* orthorhombic Ta-Pt compound Ta$_{5}$Pt$_{3}$ (space group Cmmm): HSE06 DOS near E$_{F}$ (about ±0.2 eV) 0.541 states/eV per atom, modulus of rigidity (Hill average) 75.86 GPa, modulus of elasticity (Hill average) 206.5 GPa, Poisson's ratio (Hill) 0.361, longitudinal sound velocity v$_{l}$ (polycrystalline) 4.339 km/s, v$_{t}$ (polycrystal) 2.024 km/s
* cubic Mn-Fe-Sn compound Mn$_{2}$FeSn (space group F-43m): PBEsol+SOC DOS near E$_{F}$ (about ±0.2 eV) 0.860 states/eV per atom, largest single-site spin moment (m$_{max}$) 3.152 μ_B, max. abs. orbital moment on a single atom 0.066 μ_B
* tetragonal HfRuNiSi$_{2}$ (hafnium ruthenium nickel silicide) (space group I-4m2): HISS calculated E$_{gap}$ 0.00 eV
* Au2HgSnSSe3 (space group Cm), on the lattice of Ag2HgSnSSe3: PBEsol (remark: without LO-TO splitting) highest phonon wavenumber at q = 0 (without LO–TO splitting) 288 cm⁻¹
* tetragonal ordered Cd$_{0.5}$Hg$_{0.5}$S (space group I-42d): PBEsol+D3(BJ) average volume per atom 24.8 A^3/atom
* orthorhombic ordered Cd$_{0.5}$Hg$_{0.5}$Te (space group Pmm2): r2SCAN lowest optical-branch frequency at the BZ center (negative for an imaginary mode) 18.13 cm⁻¹
* trigonal ScAlWO$_{6}$ (scandium aluminum tungsten oxide) (space group P312): AK13 ε$_{∞}$ (isotropic average) 4.577, orientationally averaged refractive index in the long-wavelength limit 2.139, refractive index difference n$_{e}$ − n$_{o}$ -0.075
* trigonal Ba$_{2}$SrTe$_{3}$ (barium strontium telluride) (space group P-3m1): GW (G0W0 from PBE) calculated E$_{gap}$ 2.72 eV